Computed values

## tungsten aluminium boride (WAlB) (No. 63), r2SCAN structure, axes c < a < b
PBEsol + Boltzmann transport with a constant relaxation time results
remark: the same calculation in r2SCAN missed its lab check on Hall coefficients for a constant mean free path; a component's sign depends on the scattering that is assumed; so anisotropic that a polycrystal's value can lie far from the mean
ordinary weak-field Hall coefficient at 295 K (negative if electron-like) (field along a): -8.91 ×10⁻¹⁰ m³/C
ordinary weak-field Hall coefficient at 295 K (negative if electron-like) (field along b): -2.71 ×10⁻¹⁰ m³/C
ordinary weak-field Hall coefficient at 295 K (negative if electron-like) (field along c): -6.47 ×10⁻¹⁰ m³/C
ordinary weak-field Hall coefficient at 295 K (negative if electron-like) (averaged over directions): -6.03 ×10⁻¹⁰ m³/C

## Lu$_5$Si$_3$C (No. 193), r2SCAN structure
HSE06 + Boltzmann transport with a constant relaxation time results
remark: the same calculation in r2SCAN missed its lab check on Hall coefficients for a constant mean free path; a component's sign depends on the scattering that is assumed; so anisotropic that a polycrystal's value can lie far from the mean
ordinary weak-field Hall coefficient at 295 K (negative if electron-like) (field along a): 14.6 ×10⁻¹⁰ m³/C
ordinary weak-field Hall coefficient at 295 K (negative if electron-like) (field along c): -3.05 ×10⁻¹⁰ m³/C
ordinary weak-field Hall coefficient at 295 K (negative if electron-like) (averaged over directions): 8.69 ×10⁻¹⁰ m³/C

## Li$_2$ZnGe (No. 194), r2SCAN structure
r²SCAN + Boltzmann transport with a constant relaxation time results
remark: this method missed its lab check on Hall coefficients for a constant mean free path; so anisotropic that a polycrystal's value can lie far from the mean
ordinary weak-field Hall coefficient at 295 K (negative if electron-like) (field along a): -30.8 ×10⁻¹⁰ m³/C
ordinary weak-field Hall coefficient at 295 K (negative if electron-like) (field along c): 15.3 ×10⁻¹⁰ m³/C
ordinary weak-field Hall coefficient at 295 K (negative if electron-like) (averaged over directions): -15.4 ×10⁻¹⁰ m³/C

## LaNiGa$_2$ (No. 65), r2SCAN structure, axes a < c < b
LAK + Boltzmann transport with a constant relaxation time results
remark: the same calculation in r2SCAN missed its lab check on Hall coefficients for a constant mean free path; so anisotropic that a polycrystal's value can lie far from the mean
ordinary weak-field Hall coefficient at 295 K (negative if electron-like) (field along a): -0.428 ×10⁻¹⁰ m³/C
ordinary weak-field Hall coefficient at 295 K (negative if electron-like) (field along b): 0.833 ×10⁻¹⁰ m³/C
ordinary weak-field Hall coefficient at 295 K (negative if electron-like) (field along c): 5.40 ×10⁻¹⁰ m³/C
ordinary weak-field Hall coefficient at 295 K (negative if electron-like) (averaged over directions): 1.94 ×10⁻¹⁰ m³/C